Computed values

At the DFT (PBEsol) level, Sc3In3AlN7 (Cm) (+1% biaxial strain in the (001) plane) shows an atomic volume of 11.5 Å3/atom.

According to DFT (PBE), Si$_{2}$CGe (P3m1, no. 156) has a density of states within about 0.2 eV of the Fermi energy of 0.244 states/eV per atom.